DFT results

DFT (r2SCAN) run on La2Ru3IrGe4 (P-4m2) finished: reflectance at 450 nm = 40 %, reflectance at 550 nm = 47 %, reflectance at 633 nm = 45 %, reflectance at 650 nm = 45 %
DFT (r2SCAN) run on YPt2GeSi (P4/nmm) finished: reflectance at 450 nm = 40 %, reflectance at 550 nm = 50 %, reflectance at 633 nm = 56 %, reflectance at 650 nm = 57 %
DFT (r2SCAN) run on scandium mercury oxide (Sc3HgO) (Pm-3m) finished: reflectance at 450 nm = 51 %, reflectance at 550 nm = 60 %, reflectance at 633 nm = 59 %, reflectance at 650 nm = 58 %
DFT (r2SCAN) run on Ca-La-Sn compound CaLaSn6 (P4/mmm) finished: reflectance at 450 nm = 70 %, reflectance at 550 nm = 77 %, reflectance at 633 nm = 79 %, reflectance at 650 nm = 79 %